Calculated properties

When free carriers (electrons) in SnP$_{2}$O$_{7}$ [P-1, #2] is calculated with HSE06 + spin-orbit coupling, the thermoelectric power at 300 K and a carrier density of 1e+18 cm⁻³ is -438 μV K⁻¹, the thermoelectric power at 300 K and a carrier density of 1e+19 cm⁻³ is -245 μV K⁻¹, the thermoelectric power at 300 K and a carrier density of 1e+20 cm⁻³ is -87 μV K⁻¹ and the thermoelectric power at 300 K and a carrier density of 1e+21 cm⁻³ is -18 μV K⁻¹. When free carriers (electrons) in SrAg$_{2}$GeS$_{4}$ [I222, #23] is calculated with HSE06 + spin-orbit coupling, the thermoelectric power at 300 K and a carrier density of 1e+18 cm⁻³ is -326 μV K⁻¹, the thermoelectric power at 300 K and a carrier density of 1e+19 cm⁻³ is -146 μV K⁻¹ and the thermoelectric power at 300 K and a carrier density of 1e+20 cm⁻³ is -52 μV K⁻¹. We ran r2SCAN + spin-orbit coupling on electrons in SrNb2O4 [Pbcm] and found that its thermoelectric power at 300 K and a carrier density of 1e+18 cm⁻³ is -628 μV K⁻¹, its thermoelectric power at 300 K and a carrier density of 1e+19 cm⁻³ is -430 μV K⁻¹, its thermoelectric power at 300 K and a carrier density of 1e+20 cm⁻³ is -236 μV K⁻¹ and its thermoelectric power at 300 K and a carrier density of 1e+21 cm⁻³ is -62 μV K⁻¹. We ran r2SCAN + spin-orbit coupling on valence-band holes in SrBiGaO$_{4}$ [Cmcm, #63] and found that its thermoelectric power at 300 K and a carrier density of 1e+18 cm⁻³ is 643 μV K⁻¹, its thermoelectric power at 300 K and a carrier density of 1e+19 cm⁻³ is 446 μV K⁻¹, its thermoelectric power at 300 K and a carrier density of 1e+20 cm⁻³ is 256 μV K⁻¹ and its thermoelectric power at 300 K and a carrier density of 1e+21 cm⁻³ is 106 μV K⁻¹. We ran r2SCAN + spin-orbit coupling on valence-band holes in Ba$_{2}$SnSe$_{2}$S$_{2}$ [P2$_{1}$/m, #11] and found that its thermoelectric power at 300 K and a carrier density of 1e+18 cm⁻³ is 488 μV K⁻¹, its thermoelectric power at 300 K and a carrier density of 1e+19 cm⁻³ is 294 μV K⁻¹, its thermoelectric power at 300 K and a carrier density of 1e+20 cm⁻³ is 125 μV K⁻¹ and its thermoelectric power at 300 K and a carrier density of 1e+21 cm⁻³ is 24 μV K⁻¹. We ran HSE06 + spin-orbit coupling on electrons in Pb(OH)Br [Pnma] and found that its thermoelectric power at 300 K and a carrier density of 1e+18 cm⁻³ is -580 μV K⁻¹, its thermoelectric power at 300 K and a carrier density of 1e+19 cm⁻³ is -383 μV K⁻¹, its thermoelectric power at 300 K and a carrier density of 1e+20 cm⁻³ is -194 μV K⁻¹ and its thermoelectric power at 300 K and a carrier density of 1e+21 cm⁻³ is -56 μV K⁻¹. When free carriers (electrons) in B$_{2}$O$_{3}$-II is calculated with HSE06 + spin-orbit coupling, the thermoelectric power at 300 K and a carrier density of 1e+18 cm⁻³ is -437 μV K⁻¹, the thermoelectric power at 300 K and a carrier density of 1e+19 cm⁻³ is -244 μV K⁻¹, the thermoelectric power at 300 K and a carrier density of 1e+20 cm⁻³ is -93 μV K⁻¹ and the thermoelectric power at 300 K and a carrier density of 1e+21 cm⁻³ is -73 μV K⁻¹. When free carriers (electrons) in β-Al$_{2}$TiO$_{5}$ [Cmcm, #63] is calculated with HSE06 + spin-orbit coupling, the thermoelectric power at 300 K and a carrier density of 1e+18 cm⁻³ is -618 μV K⁻¹, the thermoelectric power at 300 K and a carrier density of 1e+19 cm⁻³ is -421 μV K⁻¹, the thermoelectric power at 300 K and a carrier density of 1e+20 cm⁻³ is -229 μV K⁻¹ and the thermoelectric power at 300 K and a carrier density of 1e+21 cm⁻³ is -92 μV K⁻¹. When free carriers (electrons) in Ca$_{3}$SeO$_{6}$ [R-3, #148] is calculated with HSE06 + spin-orbit coupling, the thermoelectric power at 300 K and a carrier density of 1e+18 cm⁻³ is -450 μV K⁻¹, the thermoelectric power at 300 K and a carrier density of 1e+19 cm⁻³ is -257 μV K⁻¹, the thermoelectric power at 300 K and a carrier density of 1e+20 cm⁻³ is -96 μV K⁻¹ and the thermoelectric power at 300 K and a carrier density of 1e+21 cm⁻³ is -26 μV K⁻¹. When valence-band holes in Sr$_{3}$MgSb$_{2}$O$_{9}$ [P-3m1, #164] is calculated with r2SCAN + spin-orbit coupling, the thermoelectric power at 300 K and a carrier density of 1e+18 cm⁻³ is 700 μV K⁻¹, the thermoelectric power at 300 K and a carrier density of 1e+19 cm⁻³ is 502 μV K⁻¹, the thermoelectric power at 300 K and a carrier density of 1e+20 cm⁻³ is 312 μV K⁻¹ and the thermoelectric power at 300 K and a carrier density of 1e+21 cm⁻³ is 145 μV K⁻¹. When free carriers (electrons) in CrVO4-type TlPO$_{4}$ is calculated with HSE06 + spin-orbit coupling, the thermoelectric power at 300 K and a carrier density of 1e+18 cm⁻³ is -355 μV K⁻¹, the thermoelectric power at 300 K and a carrier density of 1e+19 cm⁻³ is -170 μV K⁻¹ and the thermoelectric power at 300 K and a carrier density of 1e+20 cm⁻³ is -49 μV K⁻¹. We ran r2SCAN+U + spin-orbit coupling on electrons in InTiF5 [Immm] (remark: The electrons are so heavy that they may hop rather than move in bands, which the calculation assumes) and found that its thermoelectric power at 300 K and a carrier density of 1e+18 cm⁻³ is -762 μV K⁻¹, its thermoelectric power at 300 K and a carrier density of 1e+19 cm⁻³ is -564 μV K⁻¹, its thermoelectric power at 300 K and a carrier density of 1e+20 cm⁻³ is -365 μV K⁻¹ and its thermoelectric power at 300 K and a carrier density of 1e+21 cm⁻³ is -166 μV K⁻¹. We ran r2SCAN + spin-orbit coupling on free carriers (electrons) in Ba$_{3}$Sc$_{4}$O$_{9}$ [R-3, #148] and found that its thermoelectric power at 300 K and a carrier density of 1e+18 cm⁻³ is -700 μV K⁻¹, its thermoelectric power at 300 K and a carrier density of 1e+19 cm⁻³ is -502 μV K⁻¹, its thermoelectric power at 300 K and a carrier density of 1e+20 cm⁻³ is -306 μV K⁻¹ and its thermoelectric power at 300 K and a carrier density of 1e+21 cm⁻³ is -123 μV K⁻¹. We ran r2SCAN + spin-orbit coupling on valence-band holes in Bi$_{3}$ScO$_{7}$ [C222$_{1}$, #20] (remark: The undoped crystal's own electrons and holes change the coefficient by 10 μV/K or more up to 10²⁰ per cm³ at 300 K, up to 10²¹ at 600 K and up to 10²¹ at 900 K, and the second set's often at heavier doping and lower temperature too. Those values, of which some even have their sign reversed, hang on the overlap, and on giving electrons and holes the same relaxation time. r2SCAN can close a real gap. HSE06 gives these bands a gap of 0.12 eV) and found that its thermoelectric power at 300 K and a carrier density of 1e+18 cm⁻³ is -69 μV K⁻¹, its thermoelectric power at 300 K and a carrier density of 1e+19 cm⁻³ is -64 μV K⁻¹, its thermoelectric power at 300 K and a carrier density of 1e+20 cm⁻³ is 1 μV K⁻¹ and its thermoelectric power at 300 K and a carrier density of 1e+21 cm⁻³ is 80 μV K⁻¹. When valence-band holes in La$_{2}$SiO$_{4}$(CN$_{2}$) [P2$_{1}$/c, #14] is calculated with r2SCAN + spin-orbit coupling, the thermoelectric power at 300 K and a carrier density of 1e+18 cm⁻³ is 680 μV K⁻¹, the thermoelectric power at 300 K and a carrier density of 1e+19 cm⁻³ is 482 μV K⁻¹, the thermoelectric power at 300 K and a carrier density of 1e+20 cm⁻³ is 286 μV K⁻¹ and the thermoelectric power at 300 K and a carrier density of 1e+21 cm⁻³ is 108 μV K⁻¹. We ran r2SCAN + spin-orbit coupling on valence-band holes in BaScS$_{2}$F [P4/mmm, #123] and found that its thermoelectric power at 300 K and a carrier density of 1e+18 cm⁻³ is 457 μV K⁻¹, its thermoelectric power at 300 K and a carrier density of 1e+19 cm⁻³ is 263 μV K⁻¹, its thermoelectric power at 300 K and a carrier density of 1e+20 cm⁻³ is 104 μV K⁻¹ and its thermoelectric power at 300 K and a carrier density of 1e+21 cm⁻³ is 44 μV K⁻¹. When holes in LaRhO3 [Pnma] is calculated with r2SCAN + spin-orbit coupling (remark: The undoped crystal's own electrons and holes change the coefficient by 10 μV/K or more up to 10¹⁸ per cm³ at 600 K and up to 10¹⁹ at 900 K, and the second set's often at heavier doping and lower temperature too. Those values, of which some even have their sign reversed, hang on the gap, and on giving electrons and holes the same relaxation time. r2SCAN usually makes a gap too narrow. HSE06 gives these bands a gap of 2.12 eV), the thermoelectric power at 300 K and a carrier density of 1e+18 cm⁻³ is 609 μV K⁻¹, the thermoelectric power at 300 K and a carrier density of 1e+19 cm⁻³ is 412 μV K⁻¹, the thermoelectric power at 300 K and a carrier density of 1e+20 cm⁻³ is 224 μV K⁻¹ and the thermoelectric power at 300 K and a carrier density of 1e+21 cm⁻³ is 90 μV K⁻¹. When valence-band holes in Sr$_{3}$Si$_{2}$B$_{6}$O$_{16}$ [P-1, #2] is calculated with r2SCAN + spin-orbit coupling (remark: The holes are so heavy that they may hop rather than move in bands, which the calculation assumes), the thermoelectric power at 300 K and a carrier density of 1e+18 cm⁻³ is 762 μV K⁻¹, the thermoelectric power at 300 K and a carrier density of 1e+19 cm⁻³ is 564 μV K⁻¹, the thermoelectric power at 300 K and a carrier density of 1e+20 cm⁻³ is 366 μV K⁻¹ and the thermoelectric power at 300 K and a carrier density of 1e+21 cm⁻³ is 174 μV K⁻¹. We ran HSE06 + spin-orbit coupling on valence-band holes in ordered Hf$_{0.5}$Zr$_{0.5}$O$_{2}$ [P-1, #2] and found that its thermoelectric power at 300 K and a carrier density of 1e+18 cm⁻³ is 679 μV K⁻¹, its thermoelectric power at 300 K and a carrier density of 1e+19 cm⁻³ is 481 μV K⁻¹, its thermoelectric power at 300 K and a carrier density of 1e+20 cm⁻³ is 287 μV K⁻¹ and its thermoelectric power at 300 K and a carrier density of 1e+21 cm⁻³ is 103 μV K⁻¹. We ran r2SCAN + spin-orbit coupling on holes in Ba2CaSeO6 [Fm-3m] and found that its thermoelectric power at 300 K and a carrier density of 1e+18 cm⁻³ is 765 μV K⁻¹, its thermoelectric power at 300 K and a carrier density of 1e+19 cm⁻³ is 566 μV K⁻¹, its thermoelectric power at 300 K and a carrier density of 1e+20 cm⁻³ is 369 μV K⁻¹ and its thermoelectric power at 300 K and a carrier density of 1e+21 cm⁻³ is 181 μV K⁻¹. When electrons in AgP15 [P-1] is calculated with HSE06 + spin-orbit coupling, the thermoelectric power at 300 K and a carrier density of 1e+18 cm⁻³ is -502 μV K⁻¹, the thermoelectric power at 300 K and a carrier density of 1e+19 cm⁻³ is -310 μV K⁻¹, the thermoelectric power at 300 K and a carrier density of 1e+20 cm⁻³ is -160 μV K⁻¹ and the thermoelectric power at 300 K and a carrier density of 1e+21 cm⁻³ is -57 μV K⁻¹. When electrons in K2CuNbSe4 [Fddd] is calculated with r2SCAN + spin-orbit coupling, the thermoelectric power at 300 K and a carrier density of 1e+18 cm⁻³ is -611 μV K⁻¹, the thermoelectric power at 300 K and a carrier density of 1e+19 cm⁻³ is -413 μV K⁻¹, the thermoelectric power at 300 K and a carrier density of 1e+20 cm⁻³ is -219 μV K⁻¹ and the thermoelectric power at 300 K and a carrier density of 1e+21 cm⁻³ is -63 μV K⁻¹. We ran r2SCAN + spin-orbit coupling on valence-band holes in ScVO$_{4}$ [Cmcm, #63] and found that its thermoelectric power at 300 K and a carrier density of 1e+18 cm⁻³ is 725 μV K⁻¹, its thermoelectric power at 300 K and a carrier density of 1e+19 cm⁻³ is 527 μV K⁻¹, its thermoelectric power at 300 K and a carrier density of 1e+20 cm⁻³ is 329 μV K⁻¹ and its thermoelectric power at 300 K and a carrier density of 1e+21 cm⁻³ is 134 μV K⁻¹. When free carriers (electrons) in glaserite-type K$_{3}$ScV$_{2}$O$_{8}$ is calculated with HSE06 + spin-orbit coupling, the thermoelectric power at 300 K and a carrier density of 1e+18 cm⁻³ is -605 μV K⁻¹, the thermoelectric power at 300 K and a carrier density of 1e+19 cm⁻³ is -408 μV K⁻¹, the thermoelectric power at 300 K and a carrier density of 1e+20 cm⁻³ is -220 μV K⁻¹ and the thermoelectric power at 300 K and a carrier density of 1e+21 cm⁻³ is -77 μV K⁻¹. When valence-band holes in BaAu$_{2}$SnSe$_{3}$S [P1, #1] is calculated with HSE06 + spin-orbit coupling, the thermoelectric power at 300 K and a carrier density of 1e+18 cm⁻³ is 422 μV K⁻¹, the thermoelectric power at 300 K and a carrier density of 1e+19 cm⁻³ is 229 μV K⁻¹ and the thermoelectric power at 300 K and a carrier density of 1e+20 cm⁻³ is 75 μV K⁻¹. When free carriers (electrons) in orthorhombic CaHfO$_{3}$ [Pnma, #62] is calculated with HSE06 + spin-orbit coupling, the thermoelectric power at 300 K and a carrier density of 1e+18 cm⁻³ is -482 μV K⁻¹, the thermoelectric power at 300 K and a carrier density of 1e+19 cm⁻³ is -289 μV K⁻¹, the thermoelectric power at 300 K and a carrier density of 1e+20 cm⁻³ is -132 μV K⁻¹ and the thermoelectric power at 300 K and a carrier density of 1e+21 cm⁻³ is -59 μV K⁻¹. We ran r2SCAN + spin-orbit coupling on electrons in Na2ZnV2O7 [P-421m] (remark: The electrons are so heavy that they may hop rather than move in bands, which the calculation assumes) and found that its thermoelectric power at 300 K and a carrier density of 1e+18 cm⁻³ is -812 μV K⁻¹, its thermoelectric power at 300 K and a carrier density of 1e+19 cm⁻³ is -613 μV K⁻¹, its thermoelectric power at 300 K and a carrier density of 1e+20 cm⁻³ is -414 μV K⁻¹ and its thermoelectric power at 300 K and a carrier density of 1e+21 cm⁻³ is -212 μV K⁻¹. When valence-band holes in NASICON-type AgZr$_{2}$(PO$_{4}$)$_{3}$ is calculated with HSE06 + spin-orbit coupling, the thermoelectric power at 300 K and a carrier density of 1e+18 cm⁻³ is 689 μV K⁻¹, the thermoelectric power at 300 K and a carrier density of 1e+19 cm⁻³ is 491 μV K⁻¹, the thermoelectric power at 300 K and a carrier density of 1e+20 cm⁻³ is 300 μV K⁻¹ and the thermoelectric power at 300 K and a carrier density of 1e+21 cm⁻³ is 136 μV K⁻¹. We ran r2SCAN + spin-orbit coupling on free carriers (electrons) in AgCNH$_{2}$S$_{2}$ [I-42d, #122] and found that its thermoelectric power at 300 K and a carrier density of 1e+18 cm⁻³ is -514 μV K⁻¹, its thermoelectric power at 300 K and a carrier density of 1e+19 cm⁻³ is -318 μV K⁻¹, its thermoelectric power at 300 K and a carrier density of 1e+20 cm⁻³ is -140 μV K⁻¹ and its thermoelectric power at 300 K and a carrier density of 1e+21 cm⁻³ is -32 μV K⁻¹. We ran HSE06 + spin-orbit coupling on free carriers (electrons) in VBO$_{4}$ [I-4, #82] and found that its thermoelectric power at 300 K and a carrier density of 1e+18 cm⁻³ is -735 μV K⁻¹, its thermoelectric power at 300 K and a carrier density of 1e+19 cm⁻³ is -538 μV K⁻¹, its thermoelectric power at 300 K and a carrier density of 1e+20 cm⁻³ is -348 μV K⁻¹ and its thermoelectric power at 300 K and a carrier density of 1e+21 cm⁻³ is -192 μV K⁻¹. We ran r2SCAN + spin-orbit coupling on valence-band holes in Sr$_{3}$SnTe$_{4}$ [P4/mmm, #123] (remark: The undoped crystal's own electrons and holes change the coefficient by 10 μV/K or more up to 10¹⁸ per cm³ at 900 K, and the second set's often at heavier doping and lower temperature too. Those values hang on the gap, and on giving electrons and holes the same relaxation time. r2SCAN usually makes a gap too narrow. HSE06 gives these bands a gap of 1.06 eV) and found that its thermoelectric power at 300 K and a carrier density of 1e+18 cm⁻³ is 410 μV K⁻¹, its thermoelectric power at 300 K and a carrier density of 1e+19 cm⁻³ is 212 μV K⁻¹, its thermoelectric power at 300 K and a carrier density of 1e+20 cm⁻³ is 49 μV K⁻¹ and its thermoelectric power at 300 K and a carrier density of 1e+21 cm⁻³ is 54 μV K⁻¹. When free carriers (electrons) in BaSrZn$_{2}$O$_{2}$Te$_{2}$ [P3m1, #156] is calculated with HSE06 + spin-orbit coupling, the thermoelectric power at 300 K and a carrier density of 1e+18 cm⁻³ is -300 μV K⁻¹, the thermoelectric power at 300 K and a carrier density of 1e+19 cm⁻³ is -125 μV K⁻¹ and the thermoelectric power at 300 K and a carrier density of 1e+20 cm⁻³ is -61 μV K⁻¹.